Simulation summary

An O atom (bonded to 2 In, 1 Ga and 1 Zn; 2.60 Å from the defect) at an O vacancy (charge 0; the missing O was bonded to 1 In, 1 Ga and 2 Zn; nearest metals Zn at 1.6 Å, Ga at 1.8 Å, Zn at 1.8 Å, In at 2.9 Å and Zn at 3.4 Å) in amorphous oxide with a metal composition of In:Ga:Zn = 2:1:2 was studied in LAK on r2SCAN geometries (remark: such values missed their lab check; a learned potential made the glass), where its nuclear quadrupole coupling constant C_Q of ¹⁷O equals 1.57 MHz.
Within ωB97M-V//ωB97X-D3(BJ), gaseous As(OMe)2 (name: dimethoxoarsenic) (remark: not checked against measurements) is found to have a VIE of 7.82 eV, an ionization energy (adiabatic) of 6.93 eV, an EA_vert of 0.65 eV, an adiabatic electron affinity of 0.95 eV and a negative-ion vertical detachment energy of 1.13 eV.
Within r2SCAN with a full core hole, an O atom (neighbours Ga at 1.93 Å (which has 4 O), Ga at 1.98 Å (5 O), Zn at 2.06 Å (4 O), In at 2.33 Å (6 O); 2.44 Å from the defect) at an O vacancy (charge 0; the missing O was bonded to 1 In, 1 Ga and 2 Zn; nearest metals Zn at 1.4 Å, Zn at 1.7 Å, In at 2.3 Å, Ga at 2.7 Å and Ga at 3.1 Å) in InGaZnO$_{4}$ (amorphous, quench rate = 3 K/ps) (convolved with a 1 eV broadening function, energies calibrated on the observed peak of ZnO) (remark: not checked against measurements; a learned potential made the glass; includes a lasting rearrangement of the glass) is found to have a σ$_{peak}$ (O K-edge absorption, 1st of 2 peaks) of 1.45 Mb and a X-ray absorption cross-section σ at the 2nd of 2 O K-edge peaks of 0.72 Mb.
Within RPBE, Ta at the Σ11 (332)[1-10] symmetric tilt grain boundary in bcc Mo (one solute atom per 0.93 nm²) (remark: only its sign in r2SCAN was checked against measurements) is found to have a Δ(2γ_int) per solute atom in the Rice-Wang model, solute in the as-cleaved position (negative = embrittling) of 0.28 eV.